DFT-HSE06 predicts that a substitutional K impurity at the Al site in aluminum nitride (charge +1, spin 3/2, about C3v symmetry, nucleus: K with 5 N at 2.33 to 2.92 Å, part of the defect, 2.33 Å from the atom with the most spin) (remark: a state with opposed spins is lower; the ground state is unsure; the isotropic part lacks core polarization) has a potassium-39 hyperfine principal value, smallest by magnitude of 18.1 MHz, a second-largest-magnitude principal hyperfine constant of ³⁹K of 23.2 MHz and a ³⁹K hyperfine coupling, principal component largest in absolute value of 23.2 MHz.